RuIr2Co, film with its surfaces parallel to the (100) planes, ~8 Å slab cut parallel to the {110} planes of the tetragonal parent structure by HISS -> computed band gap 0.0 eV